Simulation summary

compound & symmetry & case & functional & DOS near E_F (about ±0.4 eV) [states/eV per atom] \\
\hline
Pd2Ge & P31m & - & LDA & 0.241 \\
TiTa2WN4 & P3m1 & Sb substituting for Ta (site 2 of 2), 25% Sb & optB88-vdW & 0.303 \\